Calculated properties

compound & case & method & remark & ⁶⁷Zn quadrupole coupling constant (C_Q) [MHz] \\
\hline
melt-quenched amorphous InGaZnO$_{4}$ (quench rate 270 K/ps) & Zn atom (bonded to 6 O at 1.96 to 2.44 Å), pristine, quenched model 7 & r²SCAN with semicore states & such values missed their lab check; a learned potential made the glass & -20.1 \\